Calculated properties

r2SCAN molecular dynamics run on initially bare Al(110), then modified (added F: 8.9 per nm²), recoil ejection of F from the surface, kick along the outward normal to the F atom, which has 1 F-Al bond to the surface and is outermost, 0.90 nm² cell at 0 K (remark: this method missed its lab check on differences between elements' cohesive energies) finished: threshold recoil energy = 8.36 eV, threshold recoil energy / frozen-atom removal energy = 1.18
r2SCAN molecular dynamics run on rearranged form of amorphous HfO2 with F, then modified (O replaced by 2 F: 0.8 per nm²), recoil ejection of HfF from the surface, outward normal recoil direction for the entire HfF unit, held by 2 Hf-O and 5 Hf-F bonds to the surface, Hf 1.77 Å below the uppermost atom, 1.19 nm² slab at 0 K (remark: not checked against measurements; it probably comes clear as an ion, and the cost of making it neutral is counted; may be off, as the trajectory didn't conserve energy well; a learned potential made the glass; the threshold for a recoil of one of its atoms alone could be quite different) finished: ejection threshold energy, Hf leaving as HfF5 = 16.2 eV